DFT results

Mg₂ZrTiO₆ (R3), +3% biaxial strain parallel to (112̄0) | mTASK | theoretical band gap Eg 4.71 eV
As₂S₂Se (R3̄m), (0001) biaxial strain, ε∥ = +1.5%, ε⊥ = 0 | DFT (r2SCAN) | theoretical band gap Eg 0.84 eV [lab value: unstrained As2S2Se (amorphous): optical gap = 2.1 eV]
Fe₅S₆ (P3̄1c) | hybrid DFT (HSE06) | theoretical band gap Eg 0.00 eV
C₆N₄ (P2₁/c) | DFT (LDA) | theoretical band gap Eg 2.02 eV
MgHf3C (Pm-3m) | DFT (LDA) | theoretical band gap Eg 0.00 eV
Ga₆AlP₆Sb (R3m), at the lattice parameters of Ga₆AlAs₆Sb | DFT (PBEsol) | theoretical band gap Eg 0.00 eV
rhombohedral S (R3̄), P = 8 GPa | DFT (r2SCAN) | theoretical band gap Eg 1.83 eV [lab value: S (Fddd) at ambient pressure: band gap = 2.65 eV (298 K)]
AuInS₂ (P4₂/m), (001) biaxial strain, ε∥ = +1%, ε⊥ = 0 | DFT (PBEsol) (remark: doubtful: it relaxed to a cell whose proportions differ from the given one's by over 8%) | theoretical band gap Eg 2.72 eV
CsRb₃P₂Br₁₀ (Pmm2), at the lattice parameters of CsRb₃P₂Cl₁₀ | hybrid DFT (HSE06) | theoretical band gap Eg 2.99 eV
CoAu₃Ta₄ (P3̄m1) | hybrid DFT (HSE06) | theoretical band gap Eg 0.00 eV
Ba2Au4Zn3Ga (P-4m2), +1.5% biaxial strain in the (001) plane | DFT (PBEsol) | theoretical band gap Eg 0.00 eV
Li₂YScTe₄ (P1̄) | hybrid DFT (HSE06) | theoretical band gap Eg 0.82 eV
C₄H₄N₆S₂ (C2/c), P = 8 GPa | DSH | theoretical band gap Eg 5.81 eV
C₈H₂₀AsLiO₄ (C2/c), P = 12 GPa | PBEsol+D3(BJ) | theoretical band gap Eg 0.00 eV
CdGaSbS (R3m), +3% biaxial strain parallel to (112̄0) | hybrid DFT (HSE06) | theoretical band gap Eg 0.42 eV
SiO2 (P21/c), -1.5% biaxial strain in the (100) plane | DD-RSH-CAM | theoretical band gap Eg 10.96 eV [lab value: unstrained SiO2 (amorphous, fused silica): band gap = 9.0 eV (298 K)]